Simulation summary

formula; space group; system; method; result
tantalum tungsten molybdenum selenide (TaW2MoSe8); Pmm2, orthorhombic; -; r²SCAN+rVV10; ΔHf -0.71 eV per atom
Cd5Be2S7; R3m; -; PET-OMat-S (machine-learned potential); K0 58 GPa
NdFe4C4; P42/n; -; PBE; ΔHf 0.06 eV per atom
BaHfAu8Sb4; C2/m; -; PET-OMAD-S (machine-learned potential); ΔHf -0.16 eV per atom
hafnium zirconium vanadium nitride (HfZr4V2N7); Cm, monoclinic; biaxial ε∥ = +2%, (001) plane; PBE; theoretical electronic band gap 0.00 eV
magnesium cobalt copper carbide (Mg2Co3Cu3C2); P-4m2, tetragonal; using the Mg2Co3Pt3C2 cell parameters; LAK; net magnetic moment μ 0.50 μ_B/atom
palladium nickel silicide (PdNiSi2); Pmn21, orthorhombic; +2% strain applied along the [001] axis; PBE; "electronic DOS in a window of about ±0.2 eV centered on the Fermi energy 0.262 states/eV per atom; elastic strain energy 2.304 meV atom⁻¹; uniaxial tensile stress (negative in compression) 2.524 GPa"
Pt2CuAl5 intermetallic; Pm, monoclinic; -; PBEsol; ⟨d⟩ from the Pt site to its 13 NNs 2.800 Å
indium gallium phosphide (In2Ga5P7); R3m, rhombohedral; +1.5% strain applied along the [1-100] axis; PBEsol; electron band mass 0.13 m_0
NbVAs2Cl2; P2/m, monoclinic; -; PBEsol; ΔHf -0.64 eV per atom
Fe5Pt3Ni2 intermetallic; P4/mmm, tetragonal; +1.5% strain applied along the [100] axis; PBE; net magnetic moment μ 1.66 μ_B/atom
Si2CGe; P3m1, trigonal; +4.5% shear, axes [11-20] and [1-100]; PBEsol; electronic DOS in a window of about ±0.4 eV centered on the Fermi energy 0.187 states/eV per atom